[LDA] sodium metagallate (P3m1), at the lattice parameters of CuGaO2: calculated smallest direct gap = 0.287 eV
[GGA-PBE] aluminium nitride, (0001) plane strained biaxially by +1%: calculated smallest direct gap = 4.288 eV; vs experiment: unstrained AlN (wurtzite, P63mc): band gap 6.2 eV (300 K, direct)
[optB88-vdW] HfSiO4 (Fmmm), -2.4% uniaxial strain along [010]: calculated smallest direct gap = 4.150 eV
[HSE06@PBE] WMoSe4, sheet, -0.75% uniaxial strain in its plane, at right angles to a shortest lattice vector: calculated smallest direct gap = 2.088 eV
[PBEsol0] PbSnBr4 (R-3m): calculated smallest direct gap = 3.651 eV
[GGA-PBEsol] Sn2PbSiO8 (C2): calculated smallest direct gap = 1.045 eV
[GW (G0W0 from PBE)] BaPbTi2O6 (P4mm), at the lattice parameters of SrPbTi2O6: calculated smallest direct gap = 3.433 eV
[PW91] 3C-SiC (F-43m), -0.75% uniaxial strain along [110]: calculated smallest direct gap = 4.528 eV; vs experiment: unstrained SiC (3C, F-43m): smallest direct gap 6.0 eV (298 K)
[HSE06+D3(BJ)] CdZnSeTe (P3m1), -4.5% [1-100] uniaxial strain: calculated smallest direct gap = 1.391 eV
[GGA-PBE] ZnWO3 (C2/m) (remark: doubtful: the gap is so narrow that the bands may be crossed or inverted): calculated smallest direct gap = 0.353 eV
[HSE06@PBE] Ga3AlP4 (Amm2), at 6 GPa: calculated smallest direct gap = 2.174 eV
[PBE0@PBE] Mo4SSe5Te2 (P3m1), P3m1 ordering, 12% unlike pairs: calculated smallest direct gap = 2.273 eV
[HSE06@PBE] NbS2Cl2 (C2/m), -1.2% [001] uniaxial strain: calculated smallest direct gap = 2.258 eV
[GLLB-SC] MgHgS2 (R3m): calculated smallest direct gap = 1.830 eV
[HSE06@PBE] Li2TaNbO6 (P4/m), at p = 10 GPa: calculated smallest direct gap = 4.130 eV
[HSE] In6Ga2Te7S (Amm2): calculated smallest direct gap = 0.370 eV
[GW (G0W0 from PBE)] As2Te2S (R3m): calculated smallest direct gap = 0.364 eV
[r²SCAN] LiF (Fm-3m), at 5 GPa: calculated smallest direct gap = 11.20 eV; vs experiment: LiF (Fm-3m) at ambient pressure: band gap 13.6 eV (direct, at zone centre)
[GGA-PBE] niobium(III) nitride (I41md): calculated smallest direct gap = 0.680 eV
[GLLB-SC] ZrSe2, sheet: calculated smallest direct gap = 1.933 eV
[GW (G0W0 from PBE)] rocksalt thallium monochloride (Fm-3m): calculated smallest direct gap = 3.650 eV; vs experiment: TlCl (CsCl structure, Pm-3m): smallest direct gap 3.41 eV (4.2 K, X6+ to X6-)
[PW91] Ti2Pt2GeSi (P-4m2), (001) plane strained biaxially by +0.75%: calculated smallest direct gap = 0.839 eV
[GFN1-xTB (tight binding)] B4N3P (Cm): calculated smallest direct gap = 3.463 eV
[HSEsol] KBiGe2O6 (I-42m): calculated smallest direct gap = 2.638 eV
[HSE] MgCdZn2Te4 (P-4m2): calculated smallest direct gap = 2.059 eV
[GGA-PBE] SnSi4Ge5 (Imm2), sheared by +3% between the [001] and [100] axes (remark: doubtful: the gap is so narrow that the bands may be crossed or inverted): calculated smallest direct gap = 0.350 eV
[GW (G0W0 from PBE)] HfSnO4 (Cmmm), -0.5% biaxial strain in the (001) plane: calculated smallest direct gap = 3.971 eV
[PBE0@PBE] Pb3TeO6 (P21/m): calculated smallest direct gap = 3.080 eV
[PBE0@PBE] CsO3Cl (R3m), (11-20) in-plane biaxial strain of +1.5%, no out-of-plane cell relaxation: calculated smallest direct gap = 7.877 eV
[PBE+D3(BJ)] RbAgO (P4/nmm), on the lattice of RbKO: calculated smallest direct gap = 0.712 eV
[HSE06@PBE] GeSiN2 (R3m): calculated smallest direct gap = 3.009 eV
[r²SCAN] Mg4ZnO5 (R-3m): calculated smallest direct gap = 3.966 eV